Simulation summary

When the etch step (*O)2SiF2 + H2O(g) → (*O)SiF2(OH) + *OH (H2O breaking the Si-O back bond; once the site has reacted with 1 HF) on amorphous SiO2 with a surface OH concentration of 4.1 × 10¹⁴ cm⁻² (site with one Si atom initially bonded to two F (1.57, 1.57 Å) and two O (1.61, 1.61 Å), 1.45 nm² surface cell) is calculated with ωB97M-V//r2SCAN+rVV10 (remark: r2SCAN+rVV10 missed its lab check on barriers; a higher saddle may lie on the way; one patch of a glass that a learned potential made; one site of one small amorphous model; the surface is metastable, as it has a lower form), the Ea from the adsorbed state is 1.65 eV, the energy of the TS referenced to the separated reactants is 0.92 eV and the reverse barrier is 1.28 eV.

When the reaction H2 → H* + H* (with one H going to the surface's O) on W(110), with half a layer of O in threefold hollows (2×1) (1.13 nm² cell) is calculated with r2SCAN+rVV10 (remark: this method missed its lab check on barriers; a lower path may exist), the activation barrier relative to the adsorbed state is 0.89 eV and the transition-state energy referenced to the reactants at infinite separation is 0.83 eV.

When bond scission in Al(CH3)2Cl* forming Al(CH3)2* + Cl* on Al-terminated θ-CuAl2(001) after preadsorption of 10.9 N atoms nm⁻² (periodic surface cell of 1.46 square nanometres) is calculated with rev-vdW-DF2 (remark: this method missed its lab check on clean surfaces' barriers; the surface itself rearranges; may include a further rebuilding of the surface; it binds differently on the clean surface), the change in apparent activation energy relative to the clean surface, both measured from the gas phase is -0.39 eV.

We ran RPBE ΔSCF on r2SCAN+rVV10 geometries on an O atom (bonded to C, and to 2 Mo of the surface) of intact adsorbed CO on bare Mo(110) (coverage 0.89 per nm²) and found that its O 1s binding energy (referenced to the Fermi level, calibrated to one measured line) is 531.65 eV.